Simulation summary

Yttrium on the germanium site (Y_Ge) in α-quartz GeO2 in P3121, no. 152 (charge +1, spin 1, about C1 symmetry, nucleus: Ge with 4 O at 1.73 to 1.78 Å, 1.78 Å from the atom with the most spin) was studied in PBEsol on HSE06 geometries (remark: a lower, rearranged state exists; the ground state is unsure), where its germanium-73 quadrupole coupling constant (QCC) equals -9.71 MHz and its N↑ − N↓ in the atom's Voronoi cell equals -0.007 electrons. Ge on Al's site next to a vacancy of Al in wurtzite AlN in P63mc (charge 0, spin 1, about C1 symmetry, nucleus: Ge with 4 N at 1.79 to 1.90 Å, part of the defect, 3.75 Å from the atom with the most spin) was studied in r2SCAN on HSE06 geometries, where its germanium-73 quadrupole coupling constant (QCC) equals 33.8 MHz and its N↑ − N↓ in the atom's Voronoi cell equals 0.000 electrons.